Si-I, Te–As complex (Te_Si–As_Si), charge +1, atom: Te with 3 Si at 2.59 Å, part of the defect by PBEsol ΔSCF on r2SCAN geometries (remark: such values missed their lab check, which had only other elements; one k-point can split like atoms by about 0.3 eV) → Te 3d core-level binding energy shift relative to substitutional Te on the Si site in charge state +2 -0.90 eV
wurtzite GaN with Y on 33.3% of the cation sites, (0001) film at +2% biaxial strain, one quasi-random Ga32Y16N48 cell, uniform polarization reversal through the layered hexagonal structure by r²SCAN → Ps = ΔP/2 along the c axis 95.7 μC cm⁻²
first intermediate in the aqueous cleavage of the B-N bond of B(OH)2-NHBH2 (a cluster model of boron nitride) by HF with H3O⁺, 3 further explicit waters, etchant at 1 mol/L, its parts already together, associative path; at this point: adduct by ωB97M-V/SMD//B3LYP-D4 → Wiberg bond index of the B–N bond to the leaving group 0.81, IAO charge on the central B atom 0.91 e, intrinsic atomic orbital (IAO) charge of the departing nitrogen -0.81 e, Wiberg bond index of the newly formed B–F bond 0.67
Hf on Se's site in free-standing monolayer 1T-HfSe2 by rev-vdW-DF2 (remark: a carrier spreads over the cell; the same atoms are lower as another defect; such values missed their lab check) → trap level Et − Ev (+/0) 0.25 eV, trap depth Ec − Et (+/0) 0.31 eV, defect level ε(+1/0) with respect to the vacuum level -5.44 eV
amorphous HfO₂ with 6.7 OH/nm², reaction CF3COOH → O2CCF3* + H*, slab cell with a surface area of 1.19 nm² by optB88-vdW//r2SCAN+rVV10 (remark: not checked against measurements; one patch of a glass that a learned potential made; other bonds change too) → reaction energy to the adsorbed products, relative to the separated reactants -1.68 eV
amorphous InGaZnO4 (cooled at 270 K/ps), O atom (neighbours Ga at 1.96 Å (which has 5 O), In at 2.08 Å (4 O), Zn at 2.24 Å (5 O), In at 2.26 Å (6 O); 3.51 Å from the defect) at an O vacancy (charge +1; the missing O was bonded to 2 In and 1 Ga; nearest metals In at 2.0 Å, In at 2.1 Å, Ga at 2.3 Å, Ga at 3.5 Å and In at 3.8 Å) by r²SCAN (remark: not checked against measurements; a learned potential made the glass; this form is never the stable one in HSE06) → isotropic component of the ¹⁷O hyperfine tensor -50.8 MHz, smallest-magnitude principal component of the oxygen-17 hyperfine interaction -34.3 MHz, intermediate-magnitude principal value of the ¹⁷O hyperfine tensor -34.5 MHz, largest-magnitude ¹⁷O A-tensor principal component -83.4 MHz
clean Ru(0001), (2,4-dimethylpentadienyl)(ethylcyclopentadienyl)ruthenium adsorbed on a full inhibitor layer of aniline (bound by aniline → C6H6N* + ½ H2; 1.9 per nm²), slab cell with a surface area of 1.57 nm² by optB88-vdW//r2SCAN+rVV10 (remark: not checked against measurements) → molecular adsorption energy (negative if bound) -1.14 eV
WO₂F(ads) → WOF(ads) + O(ads) on Si-terminated tetragonal WSi₂(112) by optB88-vdW//rev-vdW-DF2 (remark: this method puts whole depositions too far uphill; the surface itself rearranges) → ΔrE for separately adsorbed species 0.05 eV
beta-Ga₂O₃, Co replacing Ga, charge -1, spin 3/2, on the Ga site with 6 O at a mean 2.00 Å, about Cs symmetry, nucleus: O with 2 Ga at 1.81 Å and 1 Co at 2.00 Å, 2.0 Å from the atom with the most spin by DD-PBE0 on HSE06 geometries → ¹⁷O A_iso -17.4 MHz, ¹⁷O anisotropic HFCC A_aniso (A∥ = A_iso + 2A_aniso) -1.68 MHz, ¹⁷O quadrupole coupling constant 5.84 MHz, net unpaired spin inside the atomic Voronoi polyhedron 0.043 electrons
[SnCl(OH)₅]2− in water, singlet with an octahedral ligand arrangement by B3LYP-D4/C-PCM with no outer waters → tin–chlorine bond length 2.584 Å, shortest Sn–O(hydroxide) distance 2.080 Å, longest Sn–O(hydroxo) distance 2.086 Å
Cl-decorated Si dangling-bond defect (two Si-Si back bonds, one Si-O back bond) close to the Si(001)-HfO₂ interface, 0.5 Å into the silicon from its upper (001) interface with HfO₂ (interface 1) by HISS (remark: one site in one model; the site was built around H, so may be tight; a lower structure may be missing; the passivant also bonds to other atoms; not checked against measurements) → passivation reaction energy referenced to molecular Cl₂ (EF at Si mid-gap, negative = exothermic) -2.66 eV, reaction energy for passivation by HCl with release of 1/2 H₂ (EF at Si mid-gap, negative = exothermic) -1.64 eV
amorphous indium gallium zinc oxide with an atomic ratio of In:Ga:Zn = 5:1:3, O atom (bonded to 3 In and 1 Zn; 3.08 Å from the defect) at an O vacancy holding two H (charge 0; as two H on metals; the missing O was bonded to 3 In and 1 Zn; nearest metals In at 1.9 Å, In at 2.5 Å, In at 2.5 Å, Zn at 2.6 Å and In at 3.6 Å) by r²SCAN (remark: such values missed their lab check; a learned potential made the glass) → C_Q(¹⁷O) -3.17 MHz, electric field gradient asymmetry parameter 0.16
Si_3≡C• defect near the interface of SiO₂ on the polar faces of 4H-SiC, 0.8 Å into the 4H-SiC from interface 2, the C face, (000-1), of 4H-SiC against SiO2, total charge 0, reaction: C• + HF → C-F + H by r2SCAN+rVV10 (remark: one path at one site in one model; not checked against measurements) → initial-state energy relative to the isolated neutral dangling bond and gas-phase HF 0.33 eV, TS energy referenced to the separated reactants, neutral dangling bond and gas-phase HF 2.80 eV, EFS − E(DB⁰) − E(HF, gas) 1.89 eV, reaction energy from isolated reactants to isolated products 2.02 eV
amorphous SiO₂ with 4.1 OH/nm², reaction AlMe3 → AlC2H6* + CH3* (AlMe3 = trimethylaluminium), cell footprint 1.45 nm², gas pressure set to 10 Pa by transition-state theory on rev-vdW-DF2//r2SCAN+rVV10 (remark: this method missed its lab check on sticking probabilities; one patch of a glass that a learned potential made; the slab has a lower form; with estimated vibrations) → common logarithm of the forward reaction rate coefficient (per second, from the adsorbed state) at 250 °C -12.7
Ir(111), with a quarter layer of O in fcc hollows (2×2), after adsorbing 3.9 Cl per nm², reaction 1/2 Cl2(g) → Cl(surface), A = 1.02 nm² per surface cell by rev-vdW-DF2//r2SCAN+rVV10 (remark: r2SCAN+rVV10 missed its lab check) → coverage-averaged reaction energy, 0 → this coverage -1.51 eV
zinc-blende GeSi [F4̄3m], Mn interstitial, each chemical potential set to the energy per atom of the pure element by rev-vdW-DF2 with HSE06 band edges (remark: a lower state may be missing; not checked against measurements) → defect formation energy at mid-gap 1.98 eV, most stable charge state with the Fermi level at midgap 0.00 e
a free-standing (01-11) film of 6 cation layers cut from hexagonal (P-3m1) La2O3, indexed on a 3.9 × 3.9 × 6.1 Å cell, 2×1 cell, with 1 × (O replaced by 2 F) on each face per 55 Å² cell by r2SCAN on r2SCAN+rVV10 geometries (remark: not checked against measurements) → surface energy per unit area (mean of both faces, relative to the crystal and free HF and H2O at 0 K) -0.19 J/m², energy relative to the bulk hexagonal (P-3m1) phase and free HF and H2O at 0 K -54.6 meV per cation, oxygen-to-fluorine substitution energy of the bare film per O replaced by 2 F (reactant HF, byproduct H₂O, negative if favorable) -3.222 eV, magnitude of the vacuum-level step across the film 0.00 eV
SiC [F4̄3m], tensile loading in the [100] direction, uniaxial stress state by r²SCAN → ε_trans along [010] at ε_axial = +30% -1.5 %, ε_trans along [010] at ε_axial = +32.5% -1.3 %, ε_trans along [010] at ε_axial = +35% -1.2 %, ε_trans along [010] at ε_axial = +37.5% -1.0 %, ε_trans along [010] at ε_axial = +40% -1.4 %
α-Al2O3 [R-3c], C on Al's site next to N on O's site, charge -1, spin 1/2, about C1 symmetry by DD-PBE0 on HSE06 geometries (remark: this charge is never the stable one) → integrated spin density summed over all Al sites 0.08 electrons, integrated spin density summed over all C sites 0.65 electrons, integrated spin density summed over all N sites 0.09 electrons, integrated spin density summed over all O sites 0.18 electrons
Al(CH₂CHCH₂)I₂ on Al/Ni-terminated NiAl(110) by detailed balance with unit sticking on rev-vdW-DF2 (remark: this method missed its lab check on binding energies; a bond is so stretched that an adsorbate may be little more than its pieces; some starts fell apart, so it may be short-lived) → log10 k_des(200 °C) in s⁻¹ -5.7, log10 k_des(300 °C) in s⁻¹ -1.5, log10 k_des(400 °C) in s⁻¹ 1.3
amorphous indium gallium zinc oxide with an atomic ratio of In:Ga:Zn = 3:1:1, Ga atom (neighbours O at 1.88, 1.92, 1.96 and 1.97 Å; H at 1.86 Å; nearest metal In at 3.01 Å; 1.86 Å from the defect) at an O vacancy holding one H (charge +1; as H on metal; the missing O was bonded to 3 In and 1 Ga; nearest metals Ga at 2.0 Å, In at 2.3 Å, In at 2.4 Å, In at 2.5 Å and In at 2.9 Å) by r²SCAN (remark: not checked against measurements; a learned potential made the glass; without the cell's charged background, about 0.2 eV higher per unit of positive charge; with the core hole its sign may differ) → Ga 1s BE shift (initial state only) vs. mean Ga BE of the defect-free film 0.47 eV, initial-state chemical shift of the Ga 1s XPS binding energy from the same atom's defect-free value 0.38 eV
gas-phase dissociative ionization e⁻ + Hf(CH2Ph)Cl3 → HfCl3⁺ + CH2Ph + 2 e⁻ by PBE0-D3(BJ)//ωB97X-D3(BJ) (remark: not checked against measurements) → thermodynamic threshold (T = 0 K) 10.68 eV
clean Cu(110), reaction MoCl5 → MoCl4* + Cl* (dissociative adsorption), lateral cell area of 1.08 nm² by transition-state theory on r2SCAN+rVV10 (remark: this method missed its lab check on barriers) → log k (base 10, s⁻¹) referenced to the adsorbed state, T = 100 °C 9.0, log k (base 10, s⁻¹) referenced to the adsorbed state, T = 200 °C 9.9, log k (base 10, s⁻¹) referenced to the adsorbed state, T = 300 °C 10.4, log k (base 10, s⁻¹) referenced to the adsorbed state, T = 400 °C 10.8
second intermediate in the aqueous cleavage of the Al-O bond of Al(OH)F(H2O)-OAl(OH)2(H2O) (a cluster model of Al2O3) by H2O2 (keeping its O-O bond), 3 further explicit waters, etchant at 1 mol/L, a path on which the metal first binds the new group; at this point: with the bond whole and a new group other than water on the metal by B3LYP-D4/C-PCM → Al(central)–O(leaving) bond length 1.898 Å
amorphous indium gallium zinc oxide with an atomic ratio of In:Ga:Zn = 2:1:1, In atom (bonded to 6 O at 2.09 to 2.45 Å), sample 5, generated by quenching, no defect introduced by r²SCAN (remark: such values missed their lab check, which had only other elements; a learned potential made the glass) → ¹¹⁵In NMR quadrupolar coupling parameter C_Q -185 MHz, electric field gradient asymmetry parameter 0.75
bare Pnma-NiSi(010) (shortest cell edge along b), surface Ni atom (bonded to 4 Si, and to C of the adsorbate; level with the adsorbate-free surface's top heavy atom) beside reacted acetic acid (split into C2H3O (on Ni and Si) and OH (on Si)), coverage 0.89 × 10¹⁴ cm⁻² by r2SCAN+rVV10 (remark: the thin slab distorts; the surface is metastable, as it has a lower form; other products may be lower) → min. Ni-Si bond distance 2.24 Å, longest Ni–Si bond length 2.29 Å, distance from surface Ni to the bonded C atom of the adsorbate 2.21 Å
H interstitial at the Σ3 (111)[11̄0] symmetric tilt grain boundary in CsCl-type RhAl, area per solute atom of 0.61 nm² by RPBE (remark: not checked against measurements; the fracture surfaces are metastable) → effect of solute on work of separation, per solute atom, Rice-Wang (positive = cohesion-enhancing, negative = embrittling), ground-state solute site on either fracture surface -1.12 eV
the gas-phase reaction AuCl → Au + Cl by ωB97M(2)//PBE0-D3(BJ) (remark: not checked against measurements) → BDE at 298 K 286.5 kJ/mol
SiO₂ over Si₃N₄, Si atom (bonded to 1 O at 1.61 Å, 2 N at 1.67 to 1.80 Å and 1 Cl at 2.02 Å; bonded to the added Cl; 0.8 Å into the amorphous Si3N4 from the interface) at a Si dangling bond (backed by two N and one O) with added Cl (charge 0; 0.1 Å into the amorphous SiO2 from the interface) in a stack by HSE06 (remark: one small model of the interface) → net charge on Si from ground-state IAO population analysis 1.48 e
SiIOH* ⟶ OH* + SiI* dissociation on the mixed Ru/Si-terminated (110) facet of RuSi (CsCl type) by RPBE//rev-vdW-DF2 (remark: not checked against measurements) → ΔrE for separately adsorbed species 0.61 eV
first transition state in the aqueous cleavage of the Si-N bond of Si(NH2)2(OH)-NHSiH3 (a cluster model of silicon nitride) by HF with acetic acid, 3 further explicit waters, etchant at 1 mol/L, its parts already together, associative path; at this point: Si-F forms by ωB97M-V/SMD//B3LYP-D4 → Wiberg bond index of the Si–N bond to the leaving group 0.79, IAO charge on the central Si atom 1.81 e, intrinsic atomic orbital (IAO) charge of the departing nitrogen -1.19 e, Wiberg bond order of the Si–F bond being formed 0.14
isolated neutral I–Ba atom pair, pair energy minus the sum of the isolated-atom energies, lowest state found by scalar-relativistic r2SCAN (remark: not checked against measurements) → E_int at R = 0.8 Å 808.5 eV, E_int at R = 0.9 Å 523.4 eV, E_int at R = 1 Å 346.1 eV, E_int at R = 1.1 Å 236.9 eV, E_int at R = 1.2 Å 166.5 eV, E_int at R = 1.3 Å 119.0 eV